crystal	symmetry	case	method	remark	¹¹⁵In isotropic hyperfine constant [MHz]	¹¹⁵In anisotropic HF coupling A_aniso (A∥ = A_iso + 2A_aniso) [MHz]
bixbyite In2O3	Ia-3	Ni on In's site, charge 0, spin 1/2, on the In site with 6 O at a mean 2.18 Å, about Ci symmetry, nucleus: In with 6 O at 2.14 to 2.27 Å, 3.3 Å from the atom with the most spin, mean of 2 alike	r2SCAN on HSE06 geometries	the isotropic part lacks core polarization	-20.3	0.70
InGaZnO4	P2/m	v_O–N_O pair, Ga and Zn ordered in rows, charge 0, spin 1/2, on the O site with 2 Ga and 2 Zn at a mean 1.99 Å and the O site with 2 Ga and 2 Zn at a mean 2.03 Å, about C1 symmetry, nucleus: In with 6 O at 2.14 to 2.22 Å, 3.6 Å from the atom with the most spin	hybrid DFT (HSE06)	this charge is never the stable one; the isotropic part lacks core polarization	68.2	1.85